First-principles data

We ran phonons alone in PBEsol, at 300 K on K3In4Bi4 (C2/m) and found that its electron MFP at 300 K is 3.0 nm.
When intermetallic KCa3Pd8 (R3m) is calculated with phonons alone in PBEsol, at 300 K, the electron MFP at 300 K is 10.5 nm.
We ran phonons alone in PBEsol, at 300 K on intermetallic SrHg2In2 (I4/mmm) and found that its electron MFP at 300 K is 8.2 nm.
We ran phonons alone in PBEsol, at 300 K on anti-CdI2-type Ti2O and found that its electron MFP at 300 K is 7.2 nm.
We ran phonons alone in PBEsol, at 300 K on lanthanum ruthenium silicide (LaRuSi) (P4/nmm) and found that its electron MFP at 300 K is 3.8 nm.
When intermetallic ZrNb3 (Immm) is calculated with phonons alone in r2SCAN, at 300 K, the electron MFP at 300 K is 1.5 nm and the phonon-limited electrical resistivity at 300 K is 45.16 μΩ cm. When Zr0.25Nb0.75 (alloy, Im-3m) is measured, the resistivity is 39 μΩ cm (293 K, normal state, cold-worked and annealed at 700 C).
When hafnium oxide (Hf5O2) (C2/c) is calculated with phonons alone in PBEsol, at 300 K, the electron MFP at 300 K is 6.3 nm.
We ran phonons alone in r2SCAN, at 300 K on Sc4P3S (Cmmm) and found that its electron MFP at 300 K is 16.2 nm and its ρph(300 K) from r2SCAN with any SOC correction is 13.71 μΩ cm.
When scandium titanium nitride (ScTi2N3) (C2/m) is calculated with phonons alone in PBEsol, at 300 K, the electron MFP at 300 K is 5.4 nm.
We ran phonons alone in PBEsol, at 300 K on magnesium titanium nitride (MgTi4N5) (Immm) and found that its electron MFP at 300 K is 4.5 nm.
We ran phonons alone in PBEsol, at 300 K on titanium niobium carbide (TiNb2C3) (P-3m1) and found that its electron MFP at 300 K is 5.3 nm.
We ran phonons alone in r2SCAN, at 300 K on zirconium niobium carbide (ZrNbC2) (R-3m) and found that its electron MFP at 300 K is 5.0 nm and its phonon-limited electrical resistivity at 300 K is 22.75 μΩ cm. Experimentally, Zr0.5Nb0.5C (alloy, Fm-3m) has a resistivity of 68 μΩ cm (before irradiation).
When PdSbSe (P213) is calculated with phonons alone in PBEsol, at 300 K, the electron MFP at 300 K is 7.8 nm.
When intermetallic Pt5Au4 (I4/mmm) is calculated with the Boltzmann equation for a metal (on r2SCAN's electron-phonon coupling, with PBEsol's spin-orbit correction), the electron MFP at 300 K is 10.7 nm, the phonon-limited electrical resistivity at 300 K is 11.87 μΩ cm, the 300 K resistivity of 8-nm-wide square nanowires from r2SCAN, corrected for spin-orbit interaction where applicable is 23.0 μΩ cm, the Drude relaxation time at 300 K (r2SCAN, with any spin-orbit correction) is 17.5 fs, the r2SCAN electrical resistivity anisotropy ratio (max/min, including any SOC correction) is 1.31 and the minimum over directions of the phonon-limited resistivity ρ at 300 K (r2SCAN, with SOC correction if any) is 9.99 μΩ cm.
We ran phonons alone in PBEsol, at 300 K on TiNb4Mo3 (Pmmm) and found that its electron MFP at 300 K is 5.2 nm.
We ran phonons alone in PBEsol, at 300 K on scandium titanium nitride (ScTi4N5) (I4/m) and found that its electron MFP at 300 K is 4.6 nm.